Computed values

Ac2Ge2O7 (No. 227) by r2SCAN -> incompressibility 171 GPa
Li2RbI2Br (No. 115) by r2SCAN+rVV10 -> incompressibility 18 GPa
NaMg4V3O12 (sodium magnesium vanadium oxide) (No. 122) by r2SCAN -> incompressibility 118 GPa
TiNb4O5 (titanium niobium oxide) (No. 83) by r2SCAN+U -> incompressibility 252 GPa
intermetallic LiMnCu6 (No. 225) by r2SCAN -> incompressibility 122 GPa
intermetallic Li2MgGa4 (No. 194) by r2SCAN -> incompressibility 56 GPa
CoSbSe (No. 198) by r2SCAN+rVV10 -> incompressibility 115 GPa
MgMn4Be10As10 (magnesium manganese beryllium arsenide) (No. 12) by r2SCAN -> incompressibility 84 GPa